First-principles data

manganese sulfide (space group P63/mmc) / RPBE (remark: doubtful) / D(E) averaged from about 0.2 eV below to about 0.2 eV above E_F 0.223 states/eV per atom